formula  space group  system  functional  remark  (2−/1−) charge transition level above the VBM [eV]  (2−/1−) charge transition level below the CBM [eV]
alpha-quartz O<sub>2</sub>Si  P3<sub>2</sub>21  pair made of a C dopant on a Si site and interstitial Cu  HSE06  the host may rearrange around C_Si–Cu_i(-1); C_Si–Cu_i(-2) can rearrange into a lower defect; the host may rearrange around C_Si–Cu_i(-2); some electrons of C_Si–Cu_i(-2) may be the host's own; C_Si–Cu_i can rearrange into a lower defect  7.56  0.22